Calculated properties

* cristobalite-like germanium(IV) selenide (I-42d): WC calculated E_g^dir 1.579 eV; vs measured: GeSe2 (P21/c): band gap = 2.5 eV (crystalline)